Formula & Symmetry & System & measured & Functional & Remark & Result \\
\hline
Ga2InTeSe2 & - & atomically thin sheet, uniaxial strain ε_yy = +1%, y in-plane and ⊥ shortest lattice vector & - & DFT-PBEsol & - & hole eff. mass (directional harmonic avg.) 0.223 m_0; energy difference ΔE with respect to the unstrained lattice 0.505 meV atom⁻¹; uniaxial stress (tension positive) 0.558 N/m \\
orthorhombic TiSSe & I212121 & uniaxial strain ∥ [010]: +2%, transverse dimensions constant & - & GFN1-xTB (tight binding) & doubtful: it relaxed to a cell whose proportions differ from the given one's by over 8% & hole eff. mass (directional harmonic avg.) 3.212 m_0; energy difference ΔE with respect to the unstrained lattice 0.493 meV atom⁻¹; axial stress under uniaxial loading (tensile positive) 0.316 GPa \\
SnBr4 & C2/c & at 8 GPa & - & PBEsol+D3 & - & hole eff. mass (directional harmonic avg.) 0.437 m_0 \\
monoclinic Zn2Cd2Se3Te & C2 & (001) biaxial strain, ε = +1% & - & mBEEF & - & hole eff. mass (directional harmonic avg.) 0.267 m_0 \\
hexagonal zinc selenide & - & - & ZnSe (phase not stated): hole mass 0.6 m_e (300 K, zincblende and wurtzite not distinguished) & SOGGA11 & - & hole eff. mass (directional harmonic avg.) 0.316 m_0 \\
chalcopyrite cadmium silicon phosphide & - & uniaxially strained by -1.6% along [110] & unstrained CdSiP2 (chalcopyrite, I-42d): hole mass 0.7 m_e & GLLB-SC & - & hole eff. mass (directional harmonic avg.) 0.343 m_0 \\
LiFeBr2I2 & C2 & +1.5% biaxial strain in the (001) plane, other dimensions held & - & HSEsol & - & hole eff. mass (directional harmonic avg.) 3.377 m_0; largest local magnetic moment (spin contribution) 3.954 μ_B \\
rhombohedral TaAlSn2O6 & R-3 & - & - & mBJ & - & hole eff. mass (directional harmonic avg.) 0.486 m_0 \\
Mg2GeS4 & P-3m1 & - & - & DFT-PBEsol & - & hole eff. mass (directional harmonic avg.) 2.108 m_0; G_H 26.43 GPa; polycrystalline Young's modulus (Hill) 68.31 GPa; elastic tensor component C11 79.09 GPa; elastic tensor component C12 39.40 GPa \\
trigonal K2CaSe2 & P-3m1 & (10-10) biaxial strain, ε = -0.8% & - & PBEsol+D3(BJ) & doubtful & hole eff. mass (directional harmonic avg.) 2.312 m_0 \\
MnC18N5H16O4 & P-1 & +4.5% uniaxial strain along [001] & - & r2SCAN+rVV10 & doubtful & hole eff. mass (directional harmonic avg.) 1.434 m_0 \\
GaInSSe & - & atomically thin sheet & - & WC & - & hole eff. mass (directional harmonic avg.) 0.647 m_0 \\